{"compound": "iodine monofluoride", "space_group": "Cmcm", "method": "AFQMC", "cohesive energy (E_coh) [eV per atom]": 1.849}
{"compound": "Bi2S2ICl", "space_group": "Pm", "method": "AFQMC", "cohesive energy (E_coh) [eV per atom]": 2.910}
{"compound": "SrHSCl", "space_group": "P63mc", "method": "AFQMC", "cohesive energy (E_coh) [eV per atom]": 3.787}
{"compound": "In2H2I3Br", "space_group": "Fmm2", "method": "AFQMC", "cohesive energy (E_coh) [eV per atom]": 2.274}
{"compound": "Al2Se3", "space_group": "Imm2", "method": "AFQMC", "cohesive energy (E_coh) [eV per atom]": 4.049, "measured": "Al2Se3 (phase not stated): cohesive energy 3.93 eV per atom (heats of formation)"}
{"compound": "TlPF₄", "space_group": "C2", "method": "AFQMC", "cohesive energy (E_coh) [eV per atom]": 3.750}
{"compound": "CsAlH4", "space_group": "F-43m", "method": "AFQMC", "cohesive energy (E_coh) [eV per atom]": 2.571}
{"compound": "Al₂SiTe", "space_group": "I4̄2d", "method": "AFQMC", "cohesive energy (E_coh) [eV per atom]": 3.782}
{"compound": "AlSeI", "space_group": "C2/m", "method": "AFQMC", "cohesive energy (E_coh) [eV per atom]": 3.476}
{"compound": "MgBi2O4", "space_group": "C2/m", "method": "AFQMC", "cohesive energy (E_coh) [eV per atom]": 4.269}
{"compound": "InPSSe₃", "space_group": "P1", "method": "AFQMC", "cohesive energy (E_coh) [eV per atom]": 3.193}
{"compound": "SbS₂", "space_group": "C2/m", "method": "AFQMC", "cohesive energy (E_coh) [eV per atom]": 3.182}
{"compound": "wurtzite magnesium selenide", "method": "AFQMC", "cohesive energy (E_coh) [eV per atom]": 3.595, "measured": "MgSe (phase not stated): cohesive energy 662 kJ/mol (heats of formation)"}
{"compound": "NaLiH₂Se₂", "space_group": "P1", "method": "AFQMC", "cohesive energy (E_coh) [eV per atom]": 2.851}
{"compound": "Sb₂Se₂BrCl", "space_group": "Pm", "method": "AFQMC", "cohesive energy (E_coh) [eV per atom]": 2.768}
{"compound": "LiAgS", "space_group": "Cmme", "method": "AFQMC", "cohesive energy (E_coh) [eV per atom]": 3.341}